{"compound": "Ba6Ti3Te2O18", "space_group": "Imm2", "system": "(101) surface", "method": "DFT-r2SCAN", "remark": "may be polar", "surface energy per unit area [J/m2]": 0.93}
{"compound": "Rh5Pd3Sn2 (0001) surface", "space_group": "R-3m", "method": "DFT-r2SCAN", "surface energy per unit area [J/m2]": 1.16}
{"compound": "Sn2O", "space_group": "Ibam", "system": "(411) surface", "method": "DFT-r2SCAN", "remark": "perhaps lowered by a distortion", "surface energy per unit area [J/m2]": 0.30}
{"compound": "Nb3SeS3", "space_group": "P63/m", "system": "(21-30) surface", "method": "r2SCAN+rVV10", "surface energy per unit area [J/m2]": 1.00}